{"formula": "ZrNb3S8", "sg": "P-3m1", "xc": "LDA", "density of states within about 0.4 eV of the Fermi energy [states/eV per atom]": 0.520}